At the r²SCAN level, Ti5Mo (Cmmm, no. 65) (remark: without LO-TO splitting) shows a highest zone-center phonon of 258 cm⁻¹.
At the evGW0@r2SCAN level, MgCuInTe3 (Cm, no. 8) shows a theoretical band gap of 1.3 eV.
According to HISS, AgCo2Al3 (P4/mmm) has a density of states within about 0.2 eV of the Fermi level of 0.241 states/eV per atom, a shear modulus (Hill average) of 92.39 GPa, a Young's modulus (Hill average) of 229.2 GPa, an elastic constant C11 of 341.3 GPa, an elastic constant C12 of 57.83 GPa and an elastic constant C13 of 98.31 GPa.
At the r²SCAN level, K2AuH (R-3m) shows a formation energy of -0.2 eV per atom.
At the DSH level, ordered CsK1.5Na0.5H2Br (Amm2, no. 38) shows a theoretical smallest direct gap of 5.476 eV.
At the TM level, KLiZnO2 (P3m1) shows a formation energy of -1.5 eV per atom.
According to HSEsol+SOC, BAl3P2Sb2 (Cm, no. 8) (remark: doubtful) has a theoretical band gap of 0.2 eV.
According to r2SCAN+rVV10+SOC, ordered CsK0.5Rb0.5Se0.25S0.75 (Fmm2, no. 42) (remark: doubtful: it includes the strain energy of another functional's geometry) has a formation energy of -1.3 eV per atom.
According to PET-MAD-S 1.6 (machine-learned potential), Ga3AlBN5 (R3m, no. 160) has an elastic constant C44 of 99.08 GPa, a Poisson's ratio (Hill average) of 0.351 and a Vickers hardness (empirical estimate) of 10.44 GPa.
According to GGA-PBEsol, Ba2CuAuO4 (P4/mmm, no. 123) (-3% biaxial strain in the (100) plane, other dimensions held) (remark: doubtful) has a density of states within about 0.2 eV of the Fermi level of 0.623 states/eV per atom.
According to HSE, D022 Pd3In (at 2.5 GPa) has a volume of 16 Å³ per atom.
At the B1WC level, As2Se3 (P-3m1) shows a theoretical band gap of 1.0 eV. Experimentally, As2Se3 (amorphous) has an optical gap of 1.76 eV (298 K, Tauc gap).